Computed values

MgSiN2 (P3m1) by DFT (PBE) → ΔHf -0.8 eV per atom
MgAl₂ZrO₆ (P4/mmm, #123) by DFT (PBEsol) (remark: doubtful) → harmonic mean of the directional hole effective masses 0.865 m_e
zirconium(IV) oxide (ZrO₂) (P4₂/nmc, #137) by DFT-LDA → lowest q = 0 optical phonon frequency ν_opt (minus sign if imaginary) 143.4 1/cm, ⟨ε∞⟩ 5.595, directionally averaged long-wavelength refractive index 2.365, signed birefringence (nε − nω) -0.110; vs measured: electronic permittivity = 4.9 (tetragonal, orientation average); ZrO2 (baddeleyite, P21/c): size of the birefringence = 0.07 (greatest minus least index); ZrO2 (tetragonal, P42/nmc): refractive index = 2.05 (film, visible region, approximate)
vacancy-ordered double perovskite Cs2WCl6 (Fm-3m) by PET-OMAD-S (machine-learned potential) → longitudinal sound speed in the polycrystalline material 2.254 km/s, polycrystalline shear wave velocity 1.306 km/s, elastic-constant Debye temperature TD 140.9 K
VAlO₃ (R32, #155) by MACE-MPA-0 (machine-learned potential) → Hill-averaged shear modulus GH 82.00 GPa, Young's modulus E in the Hill approximation 217.7 GPa, c11 341.0 GPa, c12 181.7 GPa, c13 139.8 GPa, c33 297.5 GPa
HgZnSTe (P3m1), at 6 GPa by DFT (PBEsol) → ΔV/V -9.388 %
Ga₂NP (P3m1, #156), on the lattice of Al2NP by PBE+SOC → DOS near EF (about ±0.2 eV) 0.078 states/eV per atom
ordered Ge₀.₈₇₅Si₀.₁₂₅ (Cmm2, #35) by DFT (r2SCAN) → lattice parameter a 7.941 Å, b-axis lattice constant 13.12 Å, cell parameter along the c axis 6.876 Å, density ρ 4.973 g/cc, avg. NN distance rNN 2.417 Å, minimum first-shell distance around Ge 2.396 Å